We ran r²SCAN on an O atom (bonded to 4 In at 2.20 to 2.23 Å) in amorphous InGaZnO4 of low density (5.53 g/cm³) (defect-free, quenched sample 5) (remark: such values missed their lab check; a learned potential made the glass) and found that its C_Q (e²qQ/h) of ¹⁷O is -1.69 MHz and its asymmetry parameter η of the electric field gradient tensor is 0.81.
When the band of the skeletal bend at N bonded to two C and Si (mixed with the skeletal bend at Si bonded to two C, N and O; one mode per cell) at the reacting site after the step O-H* + SiMe3(NMe2) → O-SiMe2(NMe2)* + CH4 on amorphous SiO2 surface with 4.1 OH groups per nm² (1.5 nm² per periodic cell) is calculated with GGA-PBEsol (remark: such values missed their lab check in r2SCAN+rVV10; one small patch, and a learned potential made the glass; the product may have lower forms; less sure, as it couples to atoms that were held), the harmonic frequency is 423 cm⁻¹.
We ran ωB97M-V/C-PCM//B3LYP-D4 with no outer waters and a literature proton hydration energy on the dissociation of aqueous [V(H2O)6]²⁺ into [V(OH)(H2O)5]⁺ and H⁺ (remark: the same calculation in ωB97M-V/SMD missed its lab check) and found that its −log Ka at 25 °C is 9.9.
When an interstitial Mo solute atom in amorphous Si:H with c_H = 10 at.% (averaged over the lowest-energy site in each cell) is calculated with HSE06 on r2SCAN geometries (remark: not checked against measurements; a learned potential made the glass; charge or spin leaves the guest in some cells; an electronic state is unsure), the (2+/1+) level relative to the valence band maximum is 0.39 eV and the (1+/0) level relative to the valence band maximum is 0.60 eV.